PBEsol+U gives a (001)-oriented surface of Ba2CuO3 [Immm, #71] (19.4 Å thick) a work function Φ of 1.75 eV.
DFT (PBEsol) gives a (110)-oriented surface of HfPdBi [I4mm, #107] (11.9 Å thick) (remark: doubtful: it includes the strain energy of another functional's geometry) a specific surface energy of 1.19 J/m^2.
PBE+D3(BJ) gives a neutral Ge vacancy in α-quartz GeO2 [P3121] (27-atom cell) a total magnetic moment per cell of 4 Bohr magnetons and a largest atomic spin magnetic moment of 0.824 Bohr magnetons.
PET-MAD-S 1.6 (machine-learned potential) gives substitutional Cd on the Ga site in ordered In0.5Ga0.5As0.5Sb0.5 [R3m, #160] (site fraction 1/7) a substitution energy of 0.07 eV.
DFT (PBE) gives substitutional As on the Ge site in Si2CGe [P3m1, #156] (site fraction 1/9) a substitution energy of 0.07 eV.
DFT (PBE) gives the (100) surface of PtCdPb [P4/nmm] (11.8 Å film) a specific surface energy of 0.52 J/m^2.
DFT (PBE) gives a (010)-oriented surface of Ta2Mo3 [Fmmm, #69] (4.6 Å thick) an avg. NN distance rNN of 2.607 Å, a slab thickness between the outermost nuclei of 2.348 Å and a shortest interatomic contact of 2.484 Å.
rSCAN gives ordered Na0.5Li0.5TaO3 [R3, #146] a calculated band gap Eg of 3.76 eV.
hybrid DFT (HSE06) gives Al2CTe [R3m, #160] a calculated min. direct gap of 1.101 eV.
DFT (PBEsol) gives Pd2CoCuIn8 [P422, #89] an atomic volume of 19.3 Å³/atom.
r2SCAN+rVV10 predicts that substitutional N on the O site (site 1 of 4) in ordered LuTa0.5Nb0.5O4 [P2, #3] (site fraction 1/16) (remark: doubtful: it includes the strain energy of another functional's geometry) has a substitution energy of 5.32 eV.
vdW-DF gives a neutral Li interstitial in Ge2BiSbS5 [R3m] (36-atom cell, from the pure elements) (remark: doubtful: it includes the strain energy of another functional's geometry) an energy of formation of -1.52 eV.